DFT results

crystal & space group & system & method & remark & result \\
\hline
substitutional Co at a site 3.0 Å below the Ru(10-10) surface & - & - & r2SCAN+rVV10 on rescaled rev-vdW-DF2 geometries & the same calculation in rev-vdW-DF2 missed its lab check on pure metals; its moment differs between functionals, so its structure may too; a lower magnetic state may have been missed; reference state: its moment differs between functionals, so its structure may too; reference state: a lower magnetic state may have been missed & ΔE_seg (this site minus the equivalent site at 4.6 Å depth) 0.02 eV \\
Si & Fd-3m & N on Si's site at the intrinsic stacking fault on (111), charge 0, with its carrier, as in a heavily doped crystal & HSE06 on r2SCAN geometries & not checked against measurements & segregation energy at the site closest to the fault plane (negative = bound) -0.070 eV \\
silicon carbide & P6_3mc & interstitial H at the (5,3) triple Shockley stacking fault on the (0001) plane, polytype 4H, Zhdanov numbers along the outward normal of the Si face, net charge +1 & HSE06 on r2SCAN geometries (VASP) & not checked against measurements; a relaxation didn't converge; uncertain by about 0.01 eV from the potential step across the fault & E_seg to the most favorable site near the polar fault's center, referenced to the side where the guest is lower in energy (negative = binding) 0.075 eV \\
elemental silver & Fm-3m & Hf solute atom at an Ag lattice site, coherent TB on (111), & r2SCAN (VASP) & not checked against measurements & segregation energy at the site closest to the fault plane (negative = bound) 0.025 eV; minimum segregation energy among sites near the fault, negative if attractive -0.003 eV \\
Re & P63/mmc & Bi on Re's site at the I2 stacking fault on (0001) & RPBE on r2SCAN geometries & not checked against measurements; the reference site may not be converged & segregation energy at the site closest to the fault plane (negative = bound) -0.187 eV \\
substitutional Rh at a top-layer Ni site of the Ni-terminated δ-Ni2Si(100) surface & - & lattice parameters b < a < c & RPBE on rescaled rev-vdW-DF2 geometries & the same calculation in rev-vdW-DF2 missed its lab check on pure metals; run without spin, though it may be magnetic & ΔE_seg (this site minus the equivalent site at 4.4 Å depth) 0.10 eV \\
titanium & P6_3/mmc & La solute atom at an Ti lattice site near the I2 SF on (0001) & PBEsol on r2SCAN geometries & not checked against measurements & segregation energy at the site closest to the fault plane (negative = bound) -0.567 eV \\
TiN(100) with one Ti at 2.2 Å depth replaced by Si & - & - & r2SCAN+rVV10 on rescaled rev-vdW-DF2 geometries & the same calculation in rev-vdW-DF2 missed its lab check on pure metals; run without spin, though it may be magnetic; reference state: run without spin, though it may be magnetic & ΔE_seg (this site minus the equivalent site at 4.2 Å depth) 0.13 eV \\
Ag substituted for a single top-layer Si atom at the Mo/Si-terminated (110) face of the tetragonal phase of MoSi2 & - & - & rev-vdW-DF2 & this method missed its lab check on pure metals; reference state: run without spin, though it may be magnetic & ΔE_seg (this site minus the equivalent site at 4.5 Å depth) -2.39 eV \\
S substituted for one Ta atom 0.6 Å beneath the N-terminated (10-11) surface of ε-TaN & - & S moves off-site on relaxation & BEEF-vdW on rescaled rev-vdW-DF2 geometries & the same calculation in rev-vdW-DF2 missed its lab check on pure metals; metastable, as the impurity lies over 1 eV lower away from the site; reference state: metastable, as a structure with a displaced host atom lies over 1 eV lower & ΔE_seg (this site minus the equivalent site at 3.7 Å depth) -6.27 eV \\
Nb & Im-3m & Pt on Nb's site at the top of the slip by 1/2[1-11] on (110) & RPBE on r2SCAN geometries & not checked against measurements & segregation energy at the site closest to the fault plane (negative = bound) 0.242 eV; minimum segregation energy among sites near the fault, negative if attractive 0.048 eV \\
single Ir_Si defect 2.7 Å beneath the Si-terminated IrSi(011) surface & - & lattice parameters b < a < c & rev-vdW-DF2 & this method missed its lab check on pure metals; a whole plane shifted sideways, so it may depend on the slab's size; reference state: a whole plane shifted sideways, so it may depend on the slab's size & ΔE_seg (this site minus the equivalent site at 4.5 Å depth) 0.38 eV \\